Simulation summary

PBE0-D3(BJ)//ωB97X-D3(BJ) gives the gas-phase dissociative ionization e⁻ + SeMe(NiPr2) → Se(NiPr2) + CH3⁺ + 2 e⁻ (remark: not checked against measurements) a thermodynamic energy threshold E_thr at 0 K of 12.06 eV.

rev-vdW-DF2 predicts that an ordered monolayer of the carboxylic acid C12H24O3 (R-COOH → RCOO* + ½ H2, R = 11-hydroxyundecyl) on adsorbate-free Ni(111) surface (4.81 molecules per nm², 1 per cell) (remark: not checked against measurements) has a per-molecule reaction energy ΔEr (from the uncoated surface and gaseous reactant, ΔEr < 0 favorable) of -1.79 eV, an areal reaction energy ΔE/A (uncoated surface and gas as reference, ΔE < 0 favorable) of -8.6 eV/nm² and a work function of the bare surface of 5.36 eV.

r2SCAN ΔSCF gives an O atom (of a hydroxyl; neighbours Zn at 1.92 Å (which has 4 O), In at 2.14 Å (4 O); H at 0.984 Å; 0.98 Å from the defect) at interstitial H (charge -1; as a hydroxyl; nearest metals Zn at 2.4 Å, Zn at 2.4 Å, In at 2.6 Å, In at 2.7 Å and Zn at 2.7 Å) in indium zinc oxide (amorphous, 1 In per 2 Zn) (remark: a learned potential made the glass; it may ionize in a larger cell; metals trap two of the electrons, and in HSE06 such forms are almost never as stable as charge +1; includes a lasting rearrangement of the glass; without the cell's charged background, about 0.2 eV higher per unit of positive charge) an O 1s BE shift vs. mean O BE of the defect-free film of 1.38 eV.

rev-vdW-DF2 gives the reaction Cu(hfac)(vtms)* → Cu(CF3C(O)CC(CF3)O)(vtms)* + H* on Cu(111) (hfac: hexafluoroacetylacetonate, vtms: vinyltrimethylsilane, SiC5H12) a C-H separation at the saddle point for the dissociating bond of 1.87 Å, a ν‡ (magnitude of the imaginary frequency, fixed slab) of 972 cm⁻¹, a net Bader charge of the adsorbate at the transition state of -0.81 e and a ZPVE correction to the forward barrier height of -0.24 eV.

ωB97X-D3(BJ) gives the gas-phase proton-transfer reaction Ga(CH₃)₃ + CH₃SH → Ga(CH₃S)(CH₃)₂ + CH₄ a length of the reacting Ga–C bond in the first reactant of 1.97 Å, a Mayer bond order of the reacting Ga-C bond in the first reactant of 1.03, a first reactant's Hirshfeld charge on gallium of 0.52 e, a second reactant's reacting H–S bond length of 1.34 Å and a Mayer bond order in reactant 2 of the H–S bond involved in the reaction of 0.98.

RPBE//rev-vdW-DF2 predicts that MeCp adsorbed on Si-terminated HfSi(210) (axes b < c < a) (remark: the same calculation in rev-vdW-DF2 missed its lab check) has a reaction energy of formation from gaseous CH₄ and gaseous H₂ of 6.65 eV.

r2SCAN gives an O atom (bonded to 1 In, 1 Ga and 1 Zn; 2.77 Å from the defect) at an O vacancy (charge +2; the missing O was bonded to 1 In and 2 Ga; nearest metals Ga at 2.0 Å, In at 2.6 Å, Zn at 2.8 Å, Ga at 2.8 Å and Ga at 3.2 Å) in low-density a-InGaZnO₄ (ρ = 5.24 g/cm³) (remark: such values missed their lab check; a learned potential made the glass; includes a lasting rearrangement of the glass) a ¹⁷O quadrupolar coupling constant C_Q of 5.23 MHz and an asymmetry parameter of the nuclear quadrupole interaction of 0.20.

rev-vdW-DF2 gives an ordered monolayer of the phosphonic acid C6H7O3P (R-PO(OH)2 → RPO3* + H2, R = phenyl) on adsorbate-free Ir(111) surface (4.49 molecules per nm², 2 per cell) (remark: this kind of calculation missed its lab check; such changes were mostly too negative) a WF shift vs. uncoated substrate of -2.03 eV.

HSE06 on r2SCAN geometries predicts that an O atom (bonded to 2 In and 1 Ga; 2.86 Å from the defect) at an O vacancy (charge 0; the missing O was bonded to 4 In; nearest metals In at 1.7 Å, In at 2.3 Å, In at 2.6 Å, In at 2.7 Å and Ga at 2.9 Å) in amorphous In-Ga oxide (In:Ga = 3:1) (remark: such values missed their lab check; a learned potential made the glass; it may ionize in a larger cell) has a ¹⁷O quadrupolar coupling constant C_Q of 6.08 MHz.

RPBE-D3(0) on r2SCAN+rVV10 geometries predicts that one Br atom on free-standing graphene with a divacancy whose 4 rim atoms are replaced by N and O in turn (remark: r2SCAN+rVV10 missed the one such barrier measured; bonds of the sheet break open; the atom probably desorbs more easily than it passes; partly strain, at r2SCAN+rVV10's lattice constant) has a penetration barrier through the sheet from the landing site of 2.97 eV.

PBEsol predicts that the band of the wag of NH2 bonded to Hf and Si (the 4th highest in wavenumber of 4 such; one mode per cell) at the reacting site after the step N-H* + HfBr4 → N-HfBr3* + HBr on β-Si3N4(0001) with 6.0 NH2 and 6.0 NH per nm² (1.5 nm² cell) (remark: not checked against measurements; the product may have lower forms; less sure, as it couples to atoms that were held) has an IR band intensity per simulation cell (electric field along the surface normal) of 16 km/mol.

ωB97M-V//ωB97X-D3(BJ) gives gaseous NiH(iPr-amd)⁺ (cation of: (N,N'-diisopropylacetamidinato)hydridonickel) (remark: a ground state's spin is unsure) a multiplicity of the electronic ground state of 4.